Formula, Space group, System, Functional, Remark, Result
rhombohedral In₂Ga₂N₃Sb, R3m, at 4 GPa, DFT (r2SCAN), -, density of states within about 0.2 eV of the Fermi level 0.107 states/eV per atom
FeB2, P63/mmc, -, DFT-PBEsol, -, density of states within about 0.2 eV of the Fermi level 0.460 states/eV per atom
tetragonal Al₂Ru, P4/mmm, -, DFT (r2SCAN), -, density of states within about 0.2 eV of the Fermi level 0.176 states/eV per atom; shear modulus (Hill average) 109.5 GPa; Young's modulus (Hill average) 271.4 GPa; Poisson's ratio (Hill average) 0.240; longitudinal speed of sound in a polycrystal 7.181 km/s; transverse speed of sound in a polycrystal 4.202 km/s
PbSi3CGe3, R3m, -, HSE12, -, density of states within about 0.2 eV of the Fermi level 0.022 states/eV per atom
B2 TiRu, Pm-3m, -, TPSS, -, density of states within about 0.2 eV of the Fermi level 0.252 states/eV per atom; mean Fermi velocity 7.240 10⁵ m/s
orthorhombic TaRuNiCu, Pmmm, "-2.4% biaxial strain in the (001) plane, other dimensions held", HISS, -, "density of states within about 0.2 eV of the Fermi level 0.105 states/eV per atom; energy relative to the unstrained cell 31.23 meV/atom; mean in-plane stress, positive in tension -17.02 GPa"
tetragonal Sr₂InO₄, I4/mmm, -, hybrid DFT (HSE06), -, density of states within about 0.2 eV of the Fermi level 0.368 states/eV per atom; shear modulus (Hill average) 51.88 GPa; Young's modulus (Hill average) 134.2 GPa; elastic constant C11 191.9 GPa; elastic constant C12 48.74 GPa; elastic constant C13 72.35 GPa
rhombohedral TaW₂B₆, R3̄m, -1.5% uniaxial strain along [11-20], HISS, -, "density of states within about 0.2 eV of the Fermi level 0.230 states/eV per atom; energy relative to the unstrained cell 3.459 meV/atom; uniaxial stress, positive in tension -8.818 GPa"
hcp Ti, -, +4.5% shear strain between [11-20] and [1-100], hybrid DFT (HSE06), -, density of states within about 0.2 eV of the Fermi level 0.600 states/eV per atom; mean Fermi velocity 4.023 10⁵ m/s; energy relative to the unstrained cell 6.111 meV/atom; shear stress 2.825 GPa
tetragonal Pb₄CGe₃, P4̄m2, "+3% biaxial strain in the (001) plane, other dimensions held", rev-vdW-DF2, -, "density of states within about 0.2 eV of the Fermi level 0.296 states/eV per atom; energy relative to the unstrained cell 14.05 meV/atom; mean in-plane stress, positive in tension 2.295 GPa"
orthorhombic ordered Hf₀.₂₅Zr₀.₇₅N, Pmmm, -, DFT (LDA), -, density of states within about 0.2 eV of the Fermi level 0.309 states/eV per atom
V6RhGa, Pm-3, -, vdW-DF3-opt1, -, density of states within about 0.2 eV of the Fermi level 1.112 states/eV per atom
trigonal PdInSb, P3m1, -, DFT (r2SCAN), -, "density of states within about 0.2 eV of the Fermi level 0.417 states/eV per atom; mean Fermi velocity 9.535 10⁵ m/s; Drude plasma energy (mean over directions) 7.369 eV; Drude plasma energy (in the basal plane) 8.152 eV; Drude plasma energy (along c) 5.477 eV; resistivity times mean free path, ρλ (mean over directions) 9.625 10⁻¹⁶ Ω m²"
orthorhombic Ni₂PdSn, Cmcm, -, HISS, -, density of states within about 0.2 eV of the Fermi level 0.287 states/eV per atom
monoclinic NaO₃, P2₁, "+1% uniaxial strain along [001], other dimensions held", DFT (LDA), -, density of states within about 0.2 eV of the Fermi level 1.141 states/eV per atom
tetragonal Sc₃Ru₂Al, P4/mmm, -, optPBE-vdW, -, density of states within about 0.2 eV of the Fermi level 0.523 states/eV per atom
tetragonal NiAg₈, I4/mmm, -, AM05, -, density of states within about 0.2 eV of the Fermi level 0.333 states/eV per atom
tetragonal NbAl₂Mn₃, P4/mmm, -, rMS-RPBEl, -, density of states within about 0.2 eV of the Fermi level 0.678 states/eV per atom; spin polarisation near the Fermi level -32.57 %; largest spin moment on one atom 2.995 μB
tetragonal VRh₂Pt, P4/mmm, -, HSEsol, "doubtful: the average over energy may be far from the value at the Fermi level itself, and can even change the other way", density of states within about 0.2 eV of the Fermi level 0.591 states/eV per atom
VTi2SiC4, P3m1, "-1.5% uniaxial strain along [11-20], other dimensions held", vdW-DF-cx, -, density of states within about 0.2 eV of the Fermi level 0.344 states/eV per atom
orthorhombic Cu₂HgPbSe₂Te₂, Fmm2, -, v2-sregTM, -, density of states within about 0.2 eV of the Fermi level 0.294 states/eV per atom
Mo2Si3C5, R3m, "-1.5% uniaxial strain along [0001], other dimensions held", hybrid DFT (HSE06), -, "density of states within about 0.2 eV of the Fermi level 0.215 states/eV per atom; energy relative to the unstrained cell 3.856 meV/atom; uniaxial stress, positive in tension -7.522 GPa"
orthorhombic InBPAs, Pmm2, -, WC, -, density of states within about 0.2 eV of the Fermi level 0.206 states/eV per atom
rhombohedral MnNi₂Zn₄, R3̄m, -, GAM, -, density of states within about 0.2 eV of the Fermi level 0.460 states/eV per atom; spin polarisation near the Fermi level -22.23 %; largest spin moment on one atom 3.925 μB
Au2InSn3, P-4m2, -, MS2, -, density of states within about 0.2 eV of the Fermi level 0.348 states/eV per atom
tetragonal AlZr, P4/nmm, -, DFT-PBEsol, -, "density of states within about 0.2 eV of the Fermi level 0.835 states/eV per atom; mean Fermi velocity 3.722 10⁵ m/s; Drude plasma energy (mean over directions) 5.176 eV; Drude plasma energy (in the basal plane) 5.838 eV; Drude plasma energy (along c) 3.494 eV; resistivity times mean free path, ρλ (mean over directions) 9.535 10⁻¹⁶ Ω m²"
tetragonal Ba₂CuAuO₄, P4/mmm, -1% biaxial strain in the (100) plane, hybrid DFT (HSE06), -, "density of states within about 0.2 eV of the Fermi level 0.203 states/eV per atom; largest spin moment on one atom 0.618 μB; energy relative to the unstrained cell -7.993 meV/atom; mean in-plane stress, positive in tension -1.734 GPa"
orthorhombic VClBr₃, Pmn2₁, at 4 GPa, rVV10, -, density of states within about 0.2 eV of the Fermi level 0.829 states/eV per atom; spin polarisation near the Fermi level 100 %; largest spin moment on one atom 0.932 μB
cubic Ce₃CrN, Pm3̄m, -, DFT (r2SCAN), -, density of states within about 0.2 eV of the Fermi level 1.293 states/eV per atom; spin polarisation near the Fermi level 16.25 %; largest spin moment on one atom 4.292 μB
trigonal PtAs, P3̄m1, -, DFT-PBEsol, -, "density of states within about 0.2 eV of the Fermi level 0.361 states/eV per atom; mean Fermi velocity 9.041 10⁵ m/s; Drude plasma energy (mean over directions) 6.741 eV; Drude plasma energy (in the basal plane) 7.231 eV; Drude plasma energy (along c) 5.636 eV; resistivity times mean free path, ρλ (mean over directions) 10.78 10⁻¹⁶ Ω m²"
tetragonal WCo₂Ni, P4/mmm, -, hybrid DFT (HSE06), -, density of states within about 0.2 eV of the Fermi level 0.223 states/eV per atom; mean Fermi velocity 4.547 10⁵ m/s
Nb5Ru, P4/mmm, -0.8% uniaxial strain along [100], WC, -, density of states within about 0.2 eV of the Fermi level 0.800 states/eV per atom